formula	method	remark	energy of the substitutional Ga above the most stable state of Ga there [eV]	energy of the pair of substitutional Ga and a vacancy on Ru sites above the most stable state of Ga there [eV]	energy of the Ga interstitial or interstitialcy above the most stable state of Ga there [eV]
Ga diffusion along the Σ7 (21-30)[0001] symmetric tilt grain boundary in hcp Ru	DFT-PBEsol	the same calculation in r2SCAN missed its lab check	0.00	0.91	1.44